Compound & System & Method & Remark & Result \\
\hline
β-Ga2O3 (C2/m) with In on 1.67% of the Ga sites (6.3×10²⁰ cm⁻³) & periodic array of neutral dopants, site beside 6 O, at the undoped r2SCAN lattice, no spin-orbit coupling & r²SCAN & not checked against measurements & number of free charge carriers in the host bands per impurity atom 0.00 \\
silicon (space group Fd-3m) substitutionally doped with carbon to 3.9×10²⁰ atoms/cm³ (0.781 atomic percent) & periodic dopants in charge state q = 0, undoped lattice parameters from r2SCAN, w/o SOC & r²SCAN & not checked against measurements & number of free charge carriers in the host bands per impurity atom 0.00 \\
3C-SiC (F-43m) with Sn on 3.7% of the Si sites (1.8×10²¹ cm⁻³) & periodic array of neutral dopants, at the undoped r2SCAN lattice, no spin-orbit coupling & HSE06 on r2SCAN geometries & not checked against measurements & number of free charge carriers in the host bands per impurity atom 0.00; calculated host bandgap before doping 2.224 eV; calculated E$_{LUMO}$ − E$_{HOMO}$ of the doped cell over the sampled k-points 2.178 eV \\
4H-SiC (P63mc) doped with nitrogen to 1.3×10²¹ cm⁻³ (2.78% of the silicon sites) & ordered neutral k-site dopants, 4 C neighbors, undoped-host lattice (r2SCAN), site sym. m, w/o SOC & TASK on r2SCAN geometries & not checked against measurements; another form is close in energy, and other methods may prefer it; one dopant per cell can't show mixed charge states & number of free charge carriers in the host bands per impurity atom 0.00 \\
beta-Ga$_2$O$_3$ (C2/m) containing 1.6×10²¹ sulfur atoms per cubic centimeter in place of 2.78% of its oxygen atoms & periodic array of neutral dopants, site beside 3 Ga (1 of them tetrahedral), at the undoped r2SCAN lattice, no spin-orbit coupling & r²SCAN & not checked against measurements & number of free charge carriers in the host bands per impurity atom 0.00 \\
Al-doped In$_2$O$_3$ (Ia-3, 6.25% of In sites substituted, 1.9×10²¹ cm⁻³) & ordered array of neutral impurities, 6 nearest-neighbor O, pure host's r2SCAN lattice, local symmetry -3, spin-orbit coupling neglected & HSE06 on r2SCAN geometries & not checked against measurements; another form is close in energy, and other methods may prefer it & number of free charge carriers in the host bands per impurity atom 0.00; calculated E$_{LUMO}$ − E$_{HOMO}$ of the doped cell over the sampled k-points 2.541 eV \\
Zn-site-doped InGaZnO$_4$ (R3m, Ca/(Ca + Zn) = 6.25 at.%, N_Ca = 7.7×10²⁰ cm⁻³) & host crystal with unmixed Ga and Zn layers at its undoped r2SCAN lattice constants, regularly spaced neutral dopants, without spin-orbit effects & TASK on r2SCAN geometries & not checked against measurements & number of free charge carriers in the host bands per impurity atom 0.00 \\
InGaZnO4 (R3m) with Sr on 25% of the Zn sites (3.1×10²¹ cm⁻³) & crystal with Ga and Zn in separate layers, periodic array of neutral dopants, at the undoped r2SCAN lattice, no spin-orbit coupling & r²SCAN & not checked against measurements & number of free charge carriers in the host bands per impurity atom 0.00 \\
4H-SiC (P63mc) with Ge on 6.25% of the Si sites (3.0×10²¹ cm⁻³) & periodic array of neutral dopants, site beside 4 C (hexagonal), at the undoped r2SCAN lattice, site symmetry 3m, no spin-orbit coupling & HSE06 on r2SCAN geometries & not checked against measurements; another form is close in energy, and other methods may prefer it & number of free charge carriers in the host bands per impurity atom 0.00 \\
3C-SiC (space group F-43m) with 1.56% of the Si atoms replaced by Sn (7.6×10²⁰ cm⁻³) & periodic dopants in charge state q = 0, undoped lattice parameters from r2SCAN, w/o SOC & LAK on r2SCAN geometries & not checked against measurements & number of free charge carriers in the host bands per impurity atom 0.00 \\
Sr-doped ZnO (P63mc, 2.78% of Zn sites substituted, 1.2×10²¹ cm⁻³) & periodic dopants in charge state q = 0, undoped lattice parameters from r2SCAN, w/o SOC & r²SCAN & not checked against measurements & number of free charge carriers in the host bands per impurity atom 0.00 \\
beta-Ga$_2$O$_3$ (C2/m) containing 1.6×10²¹ antimony atoms per cubic centimeter in place of 4.17% of its gallium atoms & neutral dopant in a periodic supercell, site coordinated by 6 O, undoped r2SCAN lattice parameters, C$_s$ site symmetry, without SOC & TASK on r2SCAN geometries & not checked against measurements; another form is close in energy, and other methods may prefer it; one dopant per cell can't show mixed charge states & number of free charge carriers in the host bands per impurity atom 0.00 \\
P-4m2 Si$_3$Ge with 3.8×10²⁰ C atoms/cm³ occupying 3.12% of the Ge positions & ordered alloy, neutral dopants in a periodic supercell, undoped r2SCAN lattice parameters, without SOC & r²SCAN & not checked against measurements & number of free charge carriers in the host bands per impurity atom 0.00 \\
4H-SiC (P63mc) doped with tin to 3.0×10²¹ cm⁻³ (6.25% of the silicon sites) & neutral dopant in a periodic supercell, hexagonal site with 4 C neighbors, undoped r2SCAN lattice parameters, 3m site symmetry, without SOC & HSE06 on r2SCAN geometries & not checked against measurements; another form is close in energy, and other methods may prefer it & number of free charge carriers in the host bands per impurity atom 0.00 \\
Ge-site-doped SiGe (F-43m) with 7.3×10²⁰ N atoms per cm³ (3.12% of that sublattice) & periodically doped ordered alloy, neutral dopants in the 3m-symmetric configuration, cell held at the pristine r2SCAN size and shape, no spin-orbit interaction & LAK on r2SCAN geometries & not checked against measurements; one dopant per cell can't show mixed charge states & number of free charge carriers in the host bands per impurity atom 0.00 \\
GaN (P63mc) with Si on 2.08% of the N sites (9.2×10²⁰ cm⁻³) & periodic array of neutral dopants, at the undoped r2SCAN lattice, no spin-orbit coupling & LAK on r2SCAN geometries & not checked against measurements; one dopant per cell can't show mixed charge states & number of free charge carriers in the host bands per impurity atom 0.00 \\
beta-Ga$_2$O$_3$ (C2/m) containing 3.2×10²¹ sulfur atoms per cubic centimeter in place of 5.56% of its oxygen atoms & periodic array of neutral dopants, site beside 3 Ga (1 of them tetrahedral), at the undoped r2SCAN lattice, no spin-orbit coupling & TASK on r2SCAN geometries & not checked against measurements & number of free charge carriers in the host bands per impurity atom 0.00 \\
C-doped SiGe (F-43m, 6.25% of Si sites substituted, 1.5×10²¹ cm⁻³) & ordered alloy, neutral dopants in a periodic supercell, undoped r2SCAN lattice parameters, without SOC & r²SCAN & not checked against measurements & number of free charge carriers in the host bands per impurity atom 0.00 \\
beta-Ga$_2$O$_3$ (C2/m) containing 3.2×10²¹ lanthanum atoms per cubic centimeter in place of 8.33% of its gallium atoms & neutral dopants periodically arranged on sites with 6-fold oxygen coordination, undoped lattice constants from r2SCAN, SOC omitted & TASK on r2SCAN geometries & not checked against measurements & number of free charge carriers in the host bands per impurity atom 0.00 \\
GaAs (F-43m) with C on 3.12% of the Ga sites (6.9×10²⁰ cm⁻³) & periodic array of neutral dopants, at the undoped r2SCAN lattice, no spin-orbit coupling & LAK on r2SCAN geometries & not checked against measurements; one dopant per cell can't show mixed charge states & number of free charge carriers in the host bands per impurity atom 0.00 \\
Sb-doped InGaZnO$_4$ (R3m, 25% of Ga sites substituted, 3.1×10²¹ cm⁻³) & host crystal with unmixed Ga and Zn layers at its undoped r2SCAN lattice constants, regularly spaced neutral dopants, without spin-orbit effects & LAK on r2SCAN geometries & not checked against measurements; one dopant per cell can't show mixed charge states & number of free charge carriers in the host bands per impurity atom 0.00 \\
Si-site-doped SiGe (F-43m) with 7.3×10²⁰ N atoms per cm³ (3.12% of that sublattice) & ordered alloy, neutral dopants in a periodic supercell, undoped r2SCAN lattice parameters, without SOC & LAK on r2SCAN geometries & not checked against measurements; one dopant per cell can't show mixed charge states & number of free charge carriers in the host bands per impurity atom 0.00 \\
4H-SiC (P63mc) doped with aluminum to 3.0×10²¹ cm⁻³ (6.25% of the carbon sites) & neutral dopant in a periodic supercell, hexagonal site with 4 Si neighbors, undoped r2SCAN lattice parameters, 3m site symmetry, without SOC & r²SCAN & not checked against measurements; another form is close in energy, and other methods may prefer it; one dopant per cell can't show mixed charge states & number of free charge carriers in the host bands per impurity atom 0.00 \\
Se-doped InGaZnO$_4$ (R3m, 6.25% of O sites substituted, 3.1×10²¹ cm⁻³) & crystal with Ga and Zn in separate layers, periodic array of neutral dopants, site beside 1 Ga and 3 Zn, at the undoped r2SCAN lattice, site symmetry 3m, no spin-orbit coupling & TASK on r2SCAN geometries & not checked against measurements; another form is close in energy, and other methods may prefer it & number of free charge carriers in the host bands per impurity atom 0.00 \\
Ga-site-doped InGaZnO$_4$ (R3m, Sb/(Sb + Ga) = 6.25 at.%, N_Sb = 7.7×10²⁰ cm⁻³) & host crystal with unmixed Ga and Zn layers at its undoped r2SCAN lattice constants, regularly spaced neutral dopants, without spin-orbit effects & LAK on r2SCAN geometries & not checked against measurements; one dopant per cell can't show mixed charge states & number of free charge carriers in the host bands per impurity atom 0.00 \\
4H-SiC (P63mc) with Ga on 2.78% of the C sites (1.3×10²¹ cm⁻³) & periodic array of neutral dopants, site beside 4 Si (hexagonal), at the undoped r2SCAN lattice, site symmetry 3m, no spin-orbit coupling & LAK on r2SCAN geometries & not checked against measurements; another form is close in energy, and other methods may prefer it; one dopant per cell can't show mixed charge states & number of free charge carriers in the host bands per impurity atom 0.00 \\
silicon (space group Fd-3m) substitutionally doped with germanium to 9.2×10²⁰ atoms/cm³ (1.85 atomic percent) & periodic dopants in charge state q = 0, undoped lattice parameters from r2SCAN, w/o SOC & LAK on r2SCAN geometries & not checked against measurements & number of free charge carriers in the host bands per impurity atom 0.00 \\
InGaZnO4 (R3m) with La on 25% of the In sites (3.1×10²¹ cm⁻³) & crystal with Ga and Zn in separate layers, periodic array of neutral dopants, at the undoped r2SCAN lattice, no spin-orbit coupling & HSE06 on r2SCAN geometries & not checked against measurements & number of free charge carriers in the host bands per impurity atom 0.00; calculated host bandgap before doping 2.996 eV; calculated E$_{LUMO}$ − E$_{HOMO}$ of the doped cell over the sampled k-points 3.328 eV \\
Si3Ge (P-4m2) with N on 12.5% of the Ge sites (1.5×10²¹ cm⁻³) & ordered alloy, periodic array of neutral dopants, at the undoped r2SCAN lattice, site symmetry m, no spin-orbit coupling & r²SCAN & not checked against measurements; another form is close in energy, and other methods may prefer it; one dopant per cell can't show mixed charge states & number of free charge carriers in the host bands per impurity atom 0.00 \\
B-doped InGaZnO$_4$ (R3m, 25% of Ga sites substituted, 3.1×10²¹ cm⁻³) & crystal with Ga and Zn in separate layers, periodic array of neutral dopants, at the undoped r2SCAN lattice, site symmetry 3m, no spin-orbit coupling & HSE06 on r2SCAN geometries & not checked against measurements & number of free charge carriers in the host bands per impurity atom 0.00; calculated host bandgap before doping 2.996 eV; calculated E$_{LUMO}$ − E$_{HOMO}$ of the doped cell over the sampled k-points 2.527 eV \\
Si (Fd-3m) with N on 1.56% of the Si sites (7.7×10²⁰ cm⁻³) & periodic array of neutral dopants, at the undoped r2SCAN lattice, site symmetry 3m, no spin-orbit coupling & r²SCAN & not checked against measurements; another form is close in energy, and other methods may prefer it; one dopant per cell can't show mixed charge states & number of free charge carriers in the host bands per impurity atom 0.00 \\